First-principles data

Calculations on BaGe$_{7}$P$_{12}$ [R$\bar{3}$, No. 148] with r²SCAN+rVV10 yield an elongation of the equilibrium shape of 1, a flatness of the equilibrium shape of 1.09, a share of the equilibrium shape on its main form of face of 52 %, a mean surface energy of the equilibrium shape of 0.80 J/m², a formation energy of a 5 nm particle of -0.089 eV per atom and a sphericity of the equilibrium shape of 0.937.
Calculations on Hf$_{2}$ZrAs [P4$_{2}$/n, No. 86] with r2SCAN meta-GGA yield a volume of 20 Å³ per atom.
With the study of adsorption in HSE06+D4 (starting from r²SCAN's structures), we obtain for the (100) surface of Rh3SnBi2 [Cmcm] an adsorption energy of H by HSE06+D4 of -0.82 eV, an adsorption energy of CO by HSE06+D4 of -2.15 eV and an adsorption energy of H less that of CO by HSE06+D4 of 1.33 eV.
With HSE06 hybrid DFT, we obtain for NaLuO2 [R-3m] a calculated band gap of 5.7 eV.
With r²SCAN+rVV10, we obtain for CuTiF6 [P-1] a net magnetic moment of 0.0 μB per atom.
Calculations on WPt$_{8}$ [I4/mmm, No. 139] with r2SCAN meta-GGA yield a formation energy of -0.2 eV per atom.
With r²SCAN+rVV10, we obtain for W$_{2}$CoB$_{2}$ [Immm, No. 71] a net magnetic moment of 0.0 μB per atom.
Calculations on Ti$_{4}$CoN$_{2}$(001) surface [C2/m, No. 12] with r²SCAN+rVV10 yield a work function of 3.2 eV.